{"compound": "B-for-Si substitution in layer 1 of wide a-Ti0.50Si0.50/Si interface sample 6 (site 5, NN: 1 Ti + 4 Si)", "method": "r²SCAN", "ΔV on dopant incorporation [Å³]": -9.98, "energy retained once the dopant has been removed [eV]": 0.00041, "magnitude of the residual volume change ΔV_res after dopant removal [Å³]": 0.25}
{"compound": "S for Si in the film (site 12, with 4 Ti and 4 Si as neighbours) at a contact of amorphous Ti0.33Si0.67 on Si, sample 1", "method": "r²SCAN", "ΔV on dopant incorporation [Å³]": 3.59, "energy retained once the dopant has been removed [eV]": 0.00, "magnitude of the residual volume change ΔV_res after dopant removal [Å³]": 0.0085}
{"compound": "Sn_Ge at the a-Ti0.33(Si,Ge)0.67/Si0.5Ge0.5 interface (layer 2, site 4, neighbors: 1 Ti + 3 Ge + 1 Si, sample 4)", "method": "r²SCAN", "ΔV on dopant incorporation [Å³]": 6.19, "energy retained once the dopant has been removed [eV]": 0.00044, "magnitude of the residual volume change ΔV_res after dopant removal [Å³]": 0.24}
{"compound": "wide sample 6 of an amorphous Ti0.50Si0.50 contact on Si with Se at interstitial site 1 of the film (neighbours: 1 Ti, 7 Si)", "method": "r²SCAN", "ΔV on dopant incorporation [Å³]": 24.5, "energy retained once the dopant has been removed [eV]": 0.0012, "magnitude of the residual volume change ΔV_res after dopant removal [Å³]": 0.16}
{"compound": "sample 14 of the contact of amorphous Ti0.50Si0.50 on silicon with Si replaced by Sb at plane 4, site 1 (4 Si neighbours)", "method": "r²SCAN", "ΔV on dopant incorporation [Å³]": 9.13, "energy retained once the dopant has been removed [eV]": -1e-05, "magnitude of the residual volume change ΔV_res after dopant removal [Å³]": 0.19}
{"compound": "boron dopant replacing germanium at site 3 of atomic plane 4 (coordinated by 3 Ge and 1 Si) at the interface between Si0.5Ge0.5 and amorphous Ti0.50(Si,Ge)0.50, sample 3", "method": "r²SCAN", "ΔV on dopant incorporation [Å³]": -15.9, "energy retained once the dopant has been removed [eV]": 0.0021, "magnitude of the residual volume change ΔV_res after dopant removal [Å³]": 1.1}
{"compound": "As_Ge on the film side of the a-Ti0.50(Si,Ge)0.50/Si0.5Ge0.5 interface (site 6, coordinated by 5 Ti and 2 Si, sample 6)", "method": "r²SCAN", "ΔV on dopant incorporation [Å³]": 0.364, "energy retained once the dopant has been removed [eV]": 0.0013, "magnitude of the residual volume change ΔV_res after dopant removal [Å³]": 0.12}
{"compound": "Ga for Si in plane 2 (site 1, with 1 Ge and 3 Si as neighbours) at a contact of amorphous Ti0.62(Si,Ge)0.38 on Si0.5Ge0.5, sample 3", "method": "r²SCAN", "ΔV on dopant incorporation [Å³]": 0.528, "energy retained once the dopant has been removed [eV]": 0.0011, "magnitude of the residual volume change ΔV_res after dopant removal [Å³]": 0.026}